Simulation summary

Q: What does r2SCAN+rVV10 give for Ag ad-cluster of 4 atoms on W(110) (lowest-energy 3D or upright configuration)?
A: The minimum Ag–Ag distance within the cluster is 2.72 Å, the shortest distance to a surface W atom is 2.73 Å, the overall charge state of the cluster from Bader charge analysis is -0.59 e, the net spin magnetization of the cluster by Hirshfeld partitioning is 0.0 Bohr magnetons and the E_adh (vs. isolated cluster at its as-adsorbed geometry, positive if bound) is 7.99 eV.